r2SCAN meta-GGA run on Nb3Pd2Se2S4 [R3m] finished: volume per atom = 18.1 Å³ per atom